First-principles data

Formula  Space group  Functional  Result
Er3CuSiS7  No. 173  r²SCAN  in-plane electron effective mass m*$_{ab}$ 0.84 m_0; effective mass of electrons along the crystallographic c axis 0.77 m_0
NaScB2O5  P21/c  r²SCAN  effective electron mass at 4° to the c direction 7.9 m_0; effective mass of electrons along the crystallographic b axis 10 m_0; conduction-band effective mass 4° off the bc-plane normal 13 m_0
SnPbTe$_{2}$  P4/mmm  r²SCAN+rVV10  in-plane electron effective mass m*$_{ab}$ 0.15 m_0; effective mass of electrons along the crystallographic c axis 0.20 m_0
FeCuBr$_{3}$Cl  P1  r²SCAN+U+rVV10  conduction-band effective mass at 18° from [1−10] 17 m_0; conduction-band effective mass at 18° from [110] 25 m_0
GaSnBrCl2  P21/m  r²SCAN+rVV10  effective mass of electrons along the crystallographic b axis 0.48 m_0; electron effective mass perpendicular to the bc plane 0.57 m_0; effective mass of electrons along the crystallographic c axis 1.9 m_0
KGdW2O8  C2/c  r²SCAN  electron mass 4° off the ab-plane normal 1.3 m_0; m$_{e}$* (4° from [100]) 6.2 m_0; effective mass of electrons along the crystallographic b axis 24 m_0
RbPuMo2O8  P-3m1  r²SCAN  in-plane electron effective mass m*$_{ab}$ 3.9 m_0
CaSeO$_{4}$  I4$_{1}$/amd  r²SCAN  in-plane electron effective mass m*$_{ab}$ 0.59 m_0; effective mass of electrons along the crystallographic c axis 0.51 m_0